Calculated properties

Q: What does r²SCAN+rVV10 give for the reaction O-H* + MoF6 → O-MoF5* + HF at a full inhibitor layer of butylphosphonic acid (bound by BuPO3H2 + OH* → PC4H10O3* + H2O; 3.4 per nm²) on OH-terminated amorphous SiO2 (4.1 OH nm⁻²) (surface cell area 1.45 nm²) (remark: one patch of a glass that a learned potential made; the slab has a lower form)?
A: The d(H–F) of the reacting pair at the TS is 1.18 angstrom, the d(Mo–O) of the reacting pair at the TS is 2.34 angstrom, the d(O–H) of the reacting pair at the TS is 1.16 angstrom and the d(Mo–F) of the reacting pair at the TS is 2.14 angstrom.

Task: estimate the r²SCAN+rVV10 result for the reaction O-H* + MoF6 → O-MoF5* + HF at a full inhibitor layer of butylphosphonic acid (bound by BuPO3H2 + OH* → PC4H10O3* + H2O; 5.4 per nm²), less one molecule per cell, on OH-terminated amorphous Al2O3 (7.2 OH nm⁻²) (surface cell area 1.11 nm²) (remark: one patch of a glass that a learned potential made; the reference layer relaxed to a lower form; the slab has a lower form).
Answer: d(H–F) of the reacting pair at the TS 1.12 angstrom, d(Mo–O) of the reacting pair at the TS 1.94 angstrom, d(O–H) of the reacting pair at the TS 1.22 angstrom and d(Mo–F) of the reacting pair at the TS 2.31 angstrom